First-principles data

RPA@r2SCAN run on V₄AlGa in Cmmm finished: energy of mixing from V2Ga and V2Al in the I4/mmm structure = -0.621 meV/atom